Simulation summary

When Gd2O2Te (P-3m1) is calculated with r2SCAN meta-GGA, the shear modulus is 57 GPa and the Young's modulus is 144 GPa.
When Heusler Cu2ZrAl is calculated with r2SCAN meta-GGA, the shear modulus is 55 GPa and the Young's modulus is 147 GPa.
When Rh2O3(II)-type Fe2O3 is calculated with r²SCAN+U, the shear modulus is 95.8 GPa and the Young's modulus is 250 GPa. As measured, Fe2O3 (hematite, R-3c) has a shear modulus of 91 GPa (298 K, isotropic average) and a Young's modulus of 200 GPa (approximate).
When CaHfN2 (R-3m) is calculated with r2SCAN meta-GGA, the shear modulus is 141.3 GPa and the Young's modulus is 336 GPa.
When LaHfTa2N5 (Cmcm) is calculated with DFT (PBE), the shear modulus is 122.8 GPa and the Young's modulus is 312 GPa.
We ran r²SCAN+rVV10 on TlHgF2 (C2/m) and found that its shear modulus is 12 GPa and its Young's modulus is 32 GPa.
We ran r²SCAN+rVV10 on C3Sb (P-3m1) and found that its shear modulus is 50 GPa and its Young's modulus is 121 GPa.
When cubic ZrMo2O8 (P213) is calculated with r²SCAN+U, the shear modulus is 30.6 GPa and the Young's modulus is 82 GPa.
We ran DFT (PBE) on rutile MgF2 (P42/mnm) and found that its shear modulus is 49 GPa and its Young's modulus is 125 GPa. Experiment gives it a shear modulus of 53.9 GPa and a Young's modulus of 139 GPa.
When HfNiAl (P-62m) is calculated with r2SCAN meta-GGA, the shear modulus is 84.4 GPa and the Young's modulus is 215 GPa.
We ran r2SCAN meta-GGA on Th4Pa3Tc3 (P63mc) and found that its shear modulus is 31 GPa and its Young's modulus is 82 GPa.
When BC6 (R-3m) is calculated with r2SCAN meta-GGA, the shear modulus is 393 GPa and the Young's modulus is 887 GPa.
When YCo2B2 (Fddd) is calculated with DFT (PBE), the shear modulus is 56.3 GPa and the Young's modulus is 152 GPa.
We ran r²SCAN+rVV10 on CoMn2O5(OH) (P21) and found that its shear modulus is 150 GPa and its Young's modulus is 370 GPa.
When OsTe2 (Pa-3) is calculated with r2SCAN meta-GGA, the shear modulus is 98 GPa and the Young's modulus is 238 GPa.
We ran DFT (PBE) on TmCo3B2 (P6/mmm) and found that its shear modulus is 129.3 GPa and its Young's modulus is 323 GPa.
When Sc2Ni2Pb (Cmmm) is calculated with r2SCAN meta-GGA, the shear modulus is 30 GPa and the Young's modulus is 81 GPa.
We ran r²SCAN+rVV10 on Ba2AuBi (I4/mmm) and found that its shear modulus is 16 GPa and its Young's modulus is 41 GPa.
When cubic Hf3N4 (I-43d) is calculated with r2SCAN meta-GGA, the shear modulus is 117 GPa and the Young's modulus is 297 GPa.
When NaMnO2 (Cmcm) is calculated with r²SCAN+U, the shear modulus is 63.1 GPa and the Young's modulus is 157 GPa.
We ran r2SCAN meta-GGA on Y2Au5In3 (R-3m) and found that its shear modulus is 18 GPa and its Young's modulus is 51 GPa.
We ran r2SCAN meta-GGA on LaAuSn (P-6m2) and found that its shear modulus is 24 GPa and its Young's modulus is 63 GPa.
When Sc5SnS4 (R-3m) is calculated with DFT (PBE), the shear modulus is 41 GPa and the Young's modulus is 107 GPa.
We ran r2SCAN meta-GGA on Ni3Pt3GeSi2 (P-62m) and found that its shear modulus is 62 GPa and its Young's modulus is 170 GPa.